| Crystal | Case | Method | Remark | ⁴⁵Sc isotropic hfc constant [MHz] | Axial ⁴⁵Sc HFC parameter b (A_∥ = A_iso + 2b) [MHz] |
|---|---|---|---|---|---|
| ferroelectric orthorhombic HfO₂ | scandium–hydrogen complex (Sc_Hf–Hᵢ), charge -1, spin 1/2, about C1 symmetry, nucleus: Sc with 7 O at 2.11 to 2.31 Å and 1 H at 2.39 Å, part of the defect, 2.39 Å from the atom with the most spin | PBEsol on HSE06 geometries | transition-metal guests' couplings missed their lab check; this charge is never the stable one; the electron may be partly the host's own | -3.44 | -0.54 |